Computed values

BaSc$_{10}$C$_{8}$ (P222$_{1}$, No. 17)
functional: a learned potential, on a structure that the potential relaxed and DFT didn't
volume by a learned potential, on a structure that it relaxed and DFT didn't: 16.39 Å³ per atom
formation energy by a learned potential, on a structure that it relaxed and DFT didn't: -0.361 eV per atom
energy above rivals by a learned potential, on a structure that it relaxed and DFT didn't: 239 meV per atom

(001) KRh$_{2}$As$_{2}$ surface (I4/mmm, No. 139), sites: 2
functional: RPA, on RPBE's structures
adsorption energy of CO in the RPA: -0.10 eV

HfSe2S (P21/m)
functional: r2SCAN+rVV10
energy of formation: -1.28 eV per atom

CdZn2I5 (C2/m)
functional: r2SCAN+rVV10
density: 5.05 g/cm³
cohesive energy: 2.10 eV/atom

β-manganese(II) pyrovanadate (C2/m, No. 12)
functional: r2SCAN+U
density: 3.84 g/cm³
energy above competing phases: -16 meV/atom
observed: density 3.79 g/cm³ (thortveitite type, pycnometry)

BaBPO5 (P3121)
functional: DFT-r2SCAN
net moment: 0.00 μB per atom

Ta$_{3}$VSb$_{12}$O$_{32}$ (P1, No. 1)
functional: DFT-r2SCAN
volume: 13.2 Å³ per atom

mercury(II) tungstate (Pca2$_{1}$, No. 29)
functional: r2SCAN+rVV10
calculated band gap: 2.66 eV

Sc$_{2}$GeSe$_{4}$ (R-3m, No. 166)
functional: a fit to the RPA's screening (on r2SCAN's bands)
inverse range of the screening: 1.24 Å⁻¹

CsZn4As3 (P4/mmm)
functional: r2SCAN+rVV10
shear modulus: 26 GPa
Young's modulus: 64 GPa

CO2 (Cmce)
functional: r2SCAN+rVV10
bulk modulus: 11 GPa
observed: CO2 (I, Pa-3): bulk modulus 6.1 GPa

NaTi$_{5}$O$_{10}$ (P2/m, No. 10)
functional: DFT-r2SCAN
energy of formation: -3.11 eV per atom

(11-20) TlErZnS$_{3}$ surface (R3m, No. 160)
functional: HSE06, with the vacuum from r2SCAN+rVV10
remark: 4f levels left out
ionisation energy by HSE06 at the most stable face: 5.12 eV

GaAl$_{2}$As$_{3}$ (Pbca, No. 61)
functional: r2SCAN+rVV10
bulk modulus: 68 GPa

Pd2CuAl (I4/mmm)
functional: DFT-r2SCAN
energy of formation: -0.64 eV per atom

BeScAlO$_{4}$ (Pnma, No. 62)
functional: DFT-r2SCAN
energy of formation: -3.28 eV per atom

alpha-hafnium molybdate
functional: r2SCAN+U
net moment: 0.00 μB per atom

Mn2FeRh4Sb (I4/mmm)
functional: DFT-r2SCAN
energy of formation: -0.41 eV per atom

(001) Y$_{4}$SbTe$_{4}$ surface (I4/m, No. 87), slab: large
functional: DFT-r2SCAN
adsorption energy of H by r2SCAN: 0.30 eV
adsorption energy of N by r2SCAN: 0.13 eV
adsorption energy of H less that of N by r2SCAN: 0.17 eV

(110) Co$_{17}$Ni$_{12}$ surface (I-43m, No. 217)
functional: DFT-r2SCAN
work function: 4.65 eV

SrIr$_{4}$Zn$_{8}$ (I4/mmm, No. 139)
functional: DFT-r2SCAN
bulk modulus: 130 GPa

Cd$_{7}$Sb$_{2}$Te$_{4}$ (C2/c, No. 15)
functional: r2SCAN+rVV10
calculated least direct gap: 0.67 eV

Li$_{2}$TlCa$_{4}$InO$_{8}$ (Cmmm, No. 65)
functional: DFT-HSE06
calculated band gap: 2.62 eV

MgZnBeTe3 (Cc), (100) surface
functional: r2SCAN+rVV10
surface energy: 0.40 J/m²